Simulation summary

crystal & space group & case & functional & result \\
\hline
half-Heusler CaAuBi(1 1 0) & - & 4.8 Å thick film & DFT-LDA & valence band maximum below the vacuum level 3.15 eV \\
V₂WSi₂ & P4/mbm & - & r2SCAN meta-GGA & mean density of states in a window of roughly ±0.4 eV centred on EF 0.714 states/eV per atom \\
Zr2NbAu & P4/mmm & (110) surface, 9.7 Å film & rev-vdW-DF2 & WF 4.29 eV \\
La₂Ir₂Pt₂P₃(1 0 0) & I4̄m2 & 6.1 Å thick film & DFT (PBEsol) & WF 4.10 eV \\